Formula; Symmetry; Method; V/N [Å³ per atom]
RbAgBrCl2; I4/m; HSEsol; 27.4
rhombohedral Mg1 Ru3 Y2; #166; r2SCAN; 18.7
tetragonal Pd3 Sb1; #139; r2SCAN; 16.3
monoclinic Ba3 O7 Si2; #5; HSE06; 16.0
Ra2MnReO6; P-3m1; r2SCAN; 15.1
Li2CoOS; Pmc21; r2SCAN; 11.6
cubic Ge3 Ir1; #204; r2SCAN; 20.0
tetragonal Be1 Gd1 Rh2 Si1; #107; r2SCAN; 15.7